Calculated properties

K4P3Cl3 in Cm; DFT (PBE); mean distance from the Cl site to its 4 nearest neighbours: 3.080 Å